Simulation summary

We ran DFT (r2SCAN) on W_Ru in a-Ru80P20 (mean over sites) (remark: not checked against measurements; a learned potential made the glass; sites were chosen for an easy hop of the host's atom) and found that its impurity–vacancy binding energy with a neighboring V_Ru (positive values mean attraction) is 0.04 eV and its vacancy-mediated migration barrier into an adjacent Ru vacancy is 0.77 eV.
We ran transition-state theory on optB88-vdW//r2SCAN+rVV10 on the reaction [C2H6N]* + HfCl4 → Cl* + [C2H6N]HfCl3 at a full inhibitor layer of bis(dimethylamino)dimethylsilane (bound by SiMe2(NMe2)2 → SiC4H12N* + C2H6N*; 1.3 per nm²) on W (110), bare (1.48 nm² cell, gas at 10 Pa) (remark: not checked against measurements; with estimated vibrations) and found that its activation energy of the reaction from the adsorbed state, from the local Arrhenius slope at 250 °C is 0.64 eV, its decadic logarithm of the rate coefficient in s⁻¹ for reaction out of the adsorbed state at 250 °C is 5.6, its decadic logarithm of the reverse reaction rate constant, k in s⁻¹, at 250 °C is 5.9, its base-10 logarithm of the product desorption rate constant in s⁻¹ at 250 °C is 12.6 and its log10 of the reactive sticking probability at 250 °C is -6.9.
When a free-standing (110) slab of nonpolar orthorhombic (Pbcn) ZrO2 with 4 cation layers (indexed on a 5.0 × 5.6 × 5.2 Å cell, with 2 H2O taken up on each face per 39 Å² cell) is calculated with one-shot HSE06 on r2SCAN+rVV10 orbitals and geometries (remark: not checked against measurements; the Pbcn crystal isn't quite a minimum; it may have no barrier to the lower form; sensitive to the arrangement of H; only metastable), the change in ionization potential relative to the bare film (from the bulk VBM, averaged over both surfaces) is 0.33 eV.
When substitutional defect C_S in an unsupported 1T-HfS2 sheet one monolayer thick is calculated with rev-vdW-DF2 (remark: one charge is never the lowest in HSE06 (negative U); such values missed their lab check), the (-/2-) thermodynamic transition level above the valence band edge is 0.65 eV, the (-/2-) thermodynamic transition level below the conduction band edge is 0.57 eV and the vacuum-aligned ε(-1/-2) is -5.87 eV.